Calculated properties

With DFT (r2SCAN), we obtain for AlCa₁₁As₉ (Iba2) an energy above hull of 0.0 meV/atom, a cohesive energy of 3.84 eV/atom and a density of 3.66 g/cm³.
With DFT (r2SCAN), we obtain for Ga₈Fe₄Y (I4/mmm) a plasma frequency of 2.89 eV, a rms Fermi velocity of 3.43 ×10⁵ m/s, a resistivity times mean free path of 21.8 ×10⁻¹⁶ Ω m², a lowest plasma frequency of 2.87 eV, a highest plasma frequency of 2.94 eV and a resistivity times mean free path along best axis of 21.2 ×10⁻¹⁶ Ω m².